The reaction O-H* + MoCp2H2 → O-MoH2(C5H5)* + CpH (MoCp2H2 = bis(cyclopentadienyl)dihydridomolybdenum) on methylated amorphous SiO2 as a model for SiOCH, with 2.8 Si–CH3 nm⁻² and 1.4 OH nm⁻² (1.45 nm² supercell, gas pressure 10 Pa) was studied in transition-state theory on HSE06-D3(BJ)//r2SCAN+rVV10 (remark: not checked against measurements; one patch of a glass that a learned potential made; the slab may have a lower form), where its Arrhenius activation energy of desorption of the gaseous product (250 °C) equals 1.23 eV and its log10 of the rate constant of desorption of the gaseous product in s⁻¹ (250 °C) equals 7.2. the gas-phase ion-pair formation e⁻ + ZnCpMe → ZnCp⁺ + CH3⁻ + e⁻ was studied in PBE0-D3(BJ)//ωB97X-D3(BJ) (remark: not checked against measurements), where its thermochemical threshold energy at 0 K equals 10.59 eV. an additional ruthenium atom in the amorphous TiO2 matrix (charge q = +2, EF − E_VBM = Eg/2, mean of the per-cell minimum-energy sites) was studied in HSE06 on r2SCAN geometries (remark: not checked against measurements; a learned potential made the glass), where its solution energy (against a free Ru atom) equals -5.81 eV. C–O bond scission of adsorbed CO to C* and O* on Mo(321) was studied in optB88-vdW//rev-vdW-DF2 (remark: not checked against measurements), where its reaction energy (each species adsorbed separately) equals -1.36 eV. The Pd interstitial in alpha-N4Si3 was studied in r2SCAN with HSE06 band edges (remark: a lower state may be missing), where its zero phonon line (electron capture at charge +1) equals 3.97 eV, its relaxation energy (electron capture at charge +1) equals 0.87 eV, its mean phonon energy (electron capture at charge +1) equals 71 meV, its lower bound on the Huang Rhys factor (electron capture at charge +1) equals 12.3, its classical barrier to nonradiative capture (electron capture at charge +1) equals 2.75 eV and its emission width at 300 K (electron capture at charge +1) equals 0.62 eV. Within ωB97M-V//ωB97X-D3(BJ), gaseous ZnMe(SiH3) (name: methyl(silyl)zinc) (remark: not checked against measurements; the ion is at best metastable) is found to have an adiabatic electron affinity of -0.09 eV and an anion vertical detachment energy of 0.54 eV. An O atom (neighbours Ga at 1.83 Å (which has 4 O), Ga at 1.90 Å (4 O), Ga at 2.05 Å (4 O); 2.29 Å from the defect) at an O vacancy holding one H (charge -1; as H on metal; the missing O was bonded to 3 Ga; nearest metals Ga at 1.8 Å, Ga at 1.9 Å, Ga at 2.2 Å, Ga at 3.3 Å and Ga at 3.9 Å) in amorphous ternary oxide containing indium and gallium in a mole ratio of 1 to 5 was studied in DFT-r2SCAN (remark: not checked against measurements; a learned potential made the glass; metals trap two of the electrons, and in HSE06 such forms are almost never as stable as charge +1; without the cell's charged background, about 0.2 eV higher per unit of positive charge; with the core hole its sign may differ), where its initial-state O 1s binding-energy shift (relative to its element's mean in the defect-free film) equals 0.21 eV and its initial-state O 1s binding-energy shift (relative to the same atom without the defect) equals 0.61 eV. the gas-phase electron-impact dissociative ionization e + TaHCl2 → TaCl2⁺ + H + 2e was studied in ωB97M-V//ωB97X-D3(BJ) (remark: not checked against measurements), where its thermochemical threshold energy at 0 K equals 10.87 eV. Within PBE0-D3(BJ)//ωB97X-D3(BJ), the gas-phase dissociative electron attachment e⁻ + NbOF → NbF⁻ + O (remark: not checked against measurements; a ground state's spin is unsure) is found to have a thermochemical threshold energy at 0 K of 6.53 eV. Within r2SCAN+rVV10, a polar o-phase (Pca21) ZrO2 (011) film with 8 layers of metal ions and vacuum on both sides (polar axis [001], NH occupying surface O sites at a coverage of 3 per 38 Å² on each face) (remark: not checked against measurements; it may have no barrier to the lower form; only metastable) is found to have a mean bond length of NH bound to 3 cations (at the polarization's positive face) of 2.26 Å, a mean Bader charge of NH bound to 3 cations (at the polarization's positive face) of -1.22 e, a mean bond length of NH2 bound to 2 cations (at the polarization's positive face) of 2.38 Å, a mean Bader charge of NH2 bound to 2 cations (at the polarization's positive face) of -0.67 e, a mean bond length of O bound to 3 cations (at the polarization's positive face) of 2.15 Å and a mean Bader charge of O bound to 3 cations (at the polarization's positive face) of -1.35 e. The initial uptake of bis(cyclopentadienyl)ruthenium after the inhibitor butanethiol (100 Pa; a layer with a one-molecule gap in each cell wherever it stays) on bare Cu(111) versus methylated amorphous SiO2 (a model of SiOCH), with 2.8 Si-CH3 and 1.4 OH per nm² (precursor at 10 Pa) was studied in transition-state theory on r2SCAN+rVV10 (no better than guessing on published processes) (remark: this method missed its lab check on sticking probabilities; first steps on ideal surfaces, not a film's selectivity; one patch of a glass that a learned potential made; the slab may have a lower form; this approach missed its lab check on selectivity; uptake on Cu(111) is rough; uptake on SiOCH may be too low), where its log10 of the uptake rate on Cu(111) over that on SiOCH (150 °C) equals -0.1 and its log10 of the uptake rate on Cu(111) over that on SiOCH (250 °C) equals -0.8. an O vacancy near the interface of amorphous Al2O3 on amorphous SiO2 (1.2 Å into the amorphous Al2O3 from interface 1, at a site bonded to 3 Al) was studied in HISS (remark: one site in one model; shallow levels aren't counted; a nearby site is lower; a lower state of another sort isn't counted; includes a wider rearrangement of the stack; a lower structure may be missing), where its stable charge with the Fermi level at the VBM of amorphous Al2O3 equals 2 e and its stable charge with the Fermi level at the CBM of amorphous Al2O3 equals 0.00 e. a near-interface N-Si2 dangling bond in the Si4O5N2/Si(001) system (4.6 Å into the amorphous Si4O5N2 from interface 2, total charge 0, reaction: N-H + H′2 → N-H′ + HH′) was studied in r2SCAN + harmonic transition-state theory (remark: one path at one site in one model; the reactants have a lower arrangement; only H's modes are counted; no tunnelling; not checked against measurements), where its kinetic isotope effect on the forward rate, hydrogen over deuterium (at 125 °C) equals 3.6 and its kinetic isotope effect on the forward rate, hydrogen over deuterium (at 400 °C) equals 2.7. Within HSE06 on r2SCAN geometries, an O atom (bonded to 2 In and 2 Zn at 1.92 to 2.14 Å) in amorphous In-Ga-Zn oxide (In:Ga:Zn = 1:3:2) (defect-free, quenched sample 7) (remark: such values missed their lab check; a learned potential made the glass) is found to have a quadrupole coupling C_Q of ¹⁷O of 2.93 MHz. the carbon-depositing step CCHCHCC* → CHCHCC* + C* on mixed aluminum/cobalt-terminated CoAl(110) was studied in rev-vdW-DF2 (remark: this method missed its lab check), where its activation barrier from the adsorbed reactant equals 1.64 eV. Within PW6B95-D3(BJ)//ωB97X-D3(BJ), the abstraction reaction MoOCl4 + CH3 → MoOCl3 + CH3Cl in the gas phase (remark: the same calculation in ωB97M-V missed its lab check on transition metals' reaction enthalpies) is found to have a reaction enthalpy at 298 K of -155.2 kJ/mol.